Crystal  System  Theory  Remark  N–H distance in the transition state, breaking bond [Å]  ν‡ (magnitude of the imaginary frequency, fixed slab) [cm^-1]  net QTAIM charge on the adsorbate in the transition state [e]  ZPE correction to the forward barrier [eV]
dissociation of adsorbed NH3 into adsorbed NH2 and H on Ir(211) with 1.6 preadsorbed Cp ligands per nm²  periodic surface cell of 1.82 square nanometres  rev-vdW-DF2  -  1.56  997  -0.11  -0.22
the reaction Hf(NH3)I3* → Hf(NH2)I3* + H* on Hf/N-terminated HfN(100)  -  rev-vdW-DF2  the barrier may be too low, as DFT didn't follow the whole path  1.30  1209  -0.72  -0.18
the reaction (CH3)3CNH2* → (CH3)3CNH* + H* on Mo(110) precovered with 2.3 (EtCp) per nm²  1.75 nm² cell  rev-vdW-DF2  -  1.38  1314  -0.35  -0.19